Calculations on an ordered monolayer of the thiol C12H26S (R-SH → RS* + ½ H2, R = dodecyl) on pristine Cu(100) (grafting density 4.51 molecules/nm², 2 per simulation cell) with optB88-vdW on rev-vdW-DF2 geometries (remark: not checked against measurements; noisy by about 0.05 eV) yield a work function of the surface without the monolayer of 4.85 eV. With rev-vdW-DF2, we obtain for an ordered monolayer of the carboxylic acid C12H24O3 (R-COOH → RCOO* + ½ H2, R = 11-hydroxyundecyl) on pristine Mo(110) (grafting density 4.09 molecules/nm², 2 per simulation cell) (remark: not checked against measurements) a work function of the surface without the monolayer of 4.84 eV. Calculations on an ordered monolayer of the phosphonic acid C8H19O3P (R-PO(OH)2 → RPO3* + H2, R = octyl) on pristine Au(111) (grafting density 3.92 molecules/nm², 2 per simulation cell) with optB88-vdW on rev-vdW-DF2 geometries (remark: not checked against measurements; noisy by about 0.05 eV; without the herringbone reconstruction) yield a work function of the surface without the monolayer of 5.51 eV. Calculations on an ordered monolayer of the thiol C12H26S (R-SH → RS* + ½ H2, R = dodecyl) on pristine Pt(111) (grafting density 5 molecules/nm², 1 per simulation cell) with optB88-vdW on rev-vdW-DF2 geometries (remark: not checked against measurements; noisy by about 0.05 eV) yield a work function of the surface without the monolayer of 5.99 eV. With optB88-vdW on rev-vdW-DF2 geometries, we obtain for an ordered monolayer of the alcohol C12H26O (R-OH → RO* + ½ H2, R = dodecyl) on pristine W(110) (grafting density 4.04 molecules/nm², 2 per simulation cell) (remark: not checked against measurements; noisy by about 0.05 eV) a work function of the surface without the monolayer of 5.06 eV. With optB88-vdW on rev-vdW-DF2 geometries, we obtain for an ordered monolayer of the thiol C18H38S (R-SH → RS* + ½ H2, R = octadecyl) on pristine Ag(111) (grafting density 3.97 molecules/nm², 2 per simulation cell) (remark: not checked against measurements; noisy by about 0.05 eV) a work function of the surface without the monolayer of 4.81 eV. Calculations on an ordered monolayer of the phosphonic acid C11H25O3P (R-PO(OH)2 → RPO3H* + ½ H2, R = undecyl) on pristine Ru(0001) (grafting density 3.17 molecules/nm², 1 per simulation cell) with optB88-vdW on rev-vdW-DF2 geometries (remark: not checked against measurements; noisy by about 0.05 eV) yield a work function of the surface without the monolayer of 5.32 eV. With optB88-vdW on rev-vdW-DF2 geometries, we obtain for an ordered monolayer of the thiol C4H10S (R-SH → RS* + ½ H2, R = butyl) on bare Co(0001) (4.76 molecules per nm², 1 per cell) (remark: not checked against measurements; noisy by about 0.05 eV) a work function of the surface without the monolayer of 5.23 eV.